DFT results

crystal; system; theory; remark; average transverse effective charge Z*_T of Sm [e]; average transverse effective charge Z*_T of Hf [e]; average transverse effective charge Z*_T of Zr [e]; average transverse effective charge Z*_T of O [e]
tetragonal (P42/nmc) Hf0.5Zr0.5O2 with Sm on 6.25% of the cation sites and compensating vacancies on 1.56% of the O sites; stress-free, one quasi-random Hf15Zr15Sm2O63 cell; r2SCAN+rVV10; the tetragonal cell is distorted, and is tetragonal only on average; 4.08; 5.24; 5.38; -2.66